Q: What does mBEEF give for TiPt5P (space group P4/mmm)?
A: The density of states within about 0.4 eV of the Fermi energy is 0.548 states/eV per atom.

Task: estimate the DFT-LDA result for Ti6Al2PN (space group C2/m).
Answer: mean atomic volume 14.5 Å3/atom

Q: What does DFT-LDA give for Te substituting for I in SbSI (space group C2/m) (1 in 12) (remark: doubtful: it includes the strain energy of another functional's geometry)?
A: The ΔE_sub is 2.04 eV.

Task: estimate the DFT-LDA result for the Cs2IrCl4Br2 (100) surface (space group I4/mmm) (7.4 Å thick).
Answer: density of states within about 0.2 eV of the Fermi energy 0.930 states/eV per atom, spin polarization ratio near the Fermi energy -65.05 % and max. atomic spin moment ms 0.557 μ_B